According to r2SCAN, Ti$_2$C (R-3m) has a mass density of 4.52 g cm⁻³, a cohesive energy of 6.39 eV/atom and a N(E$_F$) of 0.671 per eV per atom.

According to r2SCANh, Sr$_3$B$_2$S$_6$ (C2/c) has a calculated band gap of 3.28 eV.

According to r2SCAN, Hf$_2$ZrIrN (Cmcm) has an enthalpy of formation of -1.30 eV/atom.

At the the study of a defect (r2SCAN, against HSE06's band edges) level, the point defect Ag$_\text{i}$ in Y$_2$Si$_2$O$_7$ (P2$_1$/m) shows a formation energy of the defect with the Fermi level at mid-gap, under growth conditions that favour it of 2.63 eV and an interstitial formation energy at mid-gap (elemental reference) of 2.63 eV.

At the an optimally tuned hybrid (PBE-based) level, Mg$_3$ZnO$_4$ (Pm-3m) shows a tuned amount of Fock exchange in the short range of 34.5 % and a spatial spread of the Wannier orbital on which the hybrid functional is tuned of 0.89 Å².

At the r2SCANh level, Cu$_8$Cd$_3$Sn$_4$MoTe$_8$Se$_8$ (Imm2) shows a net spin moment of 0.05 Bohr magnetons per atom.

At the the study of a defect (r2SCAN, against HSE06's band edges) level, the point defect Cu$_\text{i}$ in ZrSnO$_4$ (Cmmm) shows a formation energy of the defect with the Fermi level at mid-gap, under growth conditions that favour it of 0.96 eV and an interstitial formation energy at mid-gap (elemental reference) of 0.96 eV.

According to r2SCAN, beta-LaSc3(BO3)4 (R32) has a mass density of 3.80 g cm⁻³, a signed distance to the hull of all other phases (positive above) of -6 meV atom⁻¹ and a cohesive energy of 7.04 eV/atom. When LaSc3(BO3)4 (monoclinic, C2/c) is measured, the density is 3.8 g/cm³ (single crystal, undoped).

At the r2SCAN level, the Fe$_6$Co (11-20) surface (R-3m) shows an E$_{surf}$ of 2.58 J m-2.

At the PBEsol level, Sc$_2$S (P4/nmm) shows an enthalpy of formation of -1.32 eV/atom.

According to r2SCAN with independent particles and HSE06's gap, at 589 nm, Li3UO4 (I4/mmm) (gap: HSE06, wavelength: 589, thickness: 500) has a n at 589 nm (for ħω < direct E$_g$) of 1.93 and a double refraction at 589 nm (if that is longer than the direct-gap wavelength) of 0.103.

According to optB86b-vdW, DyClF$_2$ (P2$_1$/m) (remark: 4f moments left out) has a net spin moment of 0.00 Bohr magnetons per atom.

According to r2SCAN, the (110) surface of TiVN (P4/nmm) has an E$_{surf}$ of 2.24 J m-2.

At the r2SCAN level, Y$_9$In$_3$O$_2$ (P-3m1) shows an elongation of the Wulff shape of 1, an equilibrium crystal shape (ECS) flatness of 1.04, a proportion of the equilibrium particle surface occupied by the dominant facet type of 38 %, an average surface energy of the equilibrium crystal shape of 0.999 J m-2, a formation energy E$_f$ of 5 nm NPs of -1.013 eV/atom and an equilibrium crystal shape (ECS) sphericity Ψ of 0.94.

At the r2SCAN level, the Sr$_2$Zn$_3$O$_5$ (112) surface (Immm) shows an E$_{surf}$ of 1.00 J m-2.

At the r2SCAN+rVV10 level, BaCd3Ga (I4mm) shows a net spin moment of 0.00 Bohr magnetons per atom.

According to r2SCAN, the double perovskite Sr$_2$AlTaO$_6$ (110) surface has an E$_{surf}$ of 1.65 J m-2.

According to r2SCAN, Hf$_3$TaN$_2$ (Cmcm) has a mean atomic volume of 14.8 Å³/atom.

According to r2SCAN, a dilute solid solution of silver in NbFeSi$_2$ (Pbam) has a silver heat of solution of 1.64 eV, a dissolution energy of silver at saturation of 1.64 eV and a V(cell with one Ag solute) − V(pristine cell) of 8.3 Å³.

According to r2SCAN, BaPt$_5$As (P4/mmm) has an elastic shear modulus of 27 GPa and a Young's modulus E of 75 GPa.

According to r2SCAN, the Cu$_3$Si (0001) surface (P6$_3$/mmc) (remark: on (0001), C next to Cu, O to Si) has a DFT-r2SCAN reaction barrier for CO$_2$ dissociation starting from the free molecule and clean surface of 1.156 eV.

According to r2SCAN+rVV10, CuScTeS (P3m1) has a mass density of 5.04 g cm⁻³, a signed distance to the hull of all other phases (positive above) of 90 meV atom⁻¹ and a cohesive energy of 4.64 eV/atom.

According to r2SCAN+rVV10, the MgZnS$_2$ (320) surface (Pna2$_1$) has an E$_{surf}$ of 0.68 J m-2.

According to r2SCAN+rVV10, Ce$_4$OsGa (C2/c) has an enthalpy of formation of -0.27 eV/atom.

At the r2SCAN level, Pd$_5$ZnSe (P4/mmm) shows an enthalpy of formation of -0.34 eV/atom.

According to HSE06, Sn2Nb2O7 (C2/m) has a mean atomic volume of 14.5 Å³/atom.

According to r2SCAN, Al$_4$TiO$_8$ (C2/m) has an enthalpy of formation of -3.29 eV/atom.

According to r2SCAN+rVV10, SrGdBi (P4/nmm) has an elastic shear modulus of 23 GPa and a Young's modulus E of 58 GPa.

At the r2SCAN level, chalcopyrite CdSnP2 (I-42d) shows a mean atomic volume of 25.5 Å³/atom.

According to r2SCAN, MnCuAl2 (I4/mmm) has a net spin moment of 0.00 Bohr magnetons per atom.

At the r2SCAN level, the point defect V$_\text{Cu}$[0] in stannite Cu$_2$HgGeTe$_4$ (I-42m) shows a total magnetic moment difference (cell with one vacancy minus perfect cell) of 0.00 μB.

At the r2SCAN level, LaY (P6$_3$/mmc) shows a bulk modulus K of 26 GPa.